Calculated properties

formula, symmetry, functional, enthalpy of formation [eV atom⁻¹]
Rb4PuF10, P4/m, r²SCAN, -3.04